Computed values

## (101) surface of α-cristobalite SiO2 with 4.9 Q³ silanols per nm², reaction O-SiH2(NEt2)* + NH2 → O-SiH2(NEtCHMe)* + NH3 (hydrogen abstraction by a radical; following O-H* + SiH2(NEt2)2 → O-SiH2(NEt2)* + HNEt2; the grafted Si is bonded to one O of the surface), cell area 1.63 nm²
transition-state theory on HSE06-D3(BJ)//r2SCAN+rVV10 with a ωB97M-V cluster correction results
remark: not checked against measurements; depends by tenths of an eV on whether the radical is hydrogen-bonded; depends on whether the radical takes a hydrogen bond
log10 k for the surface reaction of the adsorbed reactant (k in s⁻¹, 300 °C): 8.8
log10 k for the surface reaction of the adsorbed reactant (k in s⁻¹, 400 °C): 9.4

## otherwise H-terminated Si(110), reaction SiH2Cl2(g) → SiH2Cl* + Cl* (dissociative adsorption) at two top atoms that face each other across a trough (bare Si and bare Si), 1.25 nm² supercell
transition-state theory on HSE06-D3(BJ)//r2SCAN+rVV10 results
remark: r2SCAN+rVV10 missed its lab check on barriers; a lower path may exist
log10 k (s⁻¹) for barrier crossing from the adsorbed state, 800 °C: 10.0
log10 k (s⁻¹) for barrier crossing from the adsorbed state, 1000 °C: 10.3

## dimerized Ge(100)-(2×1) with one terminal Ge-H bond per dimer atom, etch step (*Ge)GeF3 → *GeF + GeF2(g) (GeF2 leaving; once the site has reacted with 2 HF), cell area 1.28 nm²
transition-state theory on rev-vdW-DF2//r2SCAN+rVV10 results
remark: r2SCAN+rVV10 missed its lab check on barriers; the products lie above the transition state
log10 of the barrier-crossing rate constant in s⁻¹ at 25 °C: 1.0
log10 of the barrier-crossing rate constant in s⁻¹ at 250 °C: 6.4
log10 of the barrier-crossing rate constant in s⁻¹ at 600 °C: 9.2